Calculated properties

Q: What does GGA-PBEsol give for tetragonal Cr5Se4 (space group I4/m)?
A: The calculated band gap is 0.00 eV.

Q: What does PET-OMat-S (machine-learned potential) give for rhombohedral AgF6Ru (space group R-3) (uniaxial [0001] strain of -1.2%)?
A: The volume is 16.5 Å³/atom.

Task: estimate the GGA-PBEsol result for β-Zn2V2O7 (space group C2/m) (remark: doubtful: it relaxed to a cell whose proportions differ from the given one's by over 8%).
Answer: hole mass (harmonic mean over directions) 2.442 m_e

Task: estimate the WC result for tetragonal Hg2InY2 (space group P4/mbm).
Answer: density of states within about 0.2 eV of the Fermi level 0.634 states/eV per atom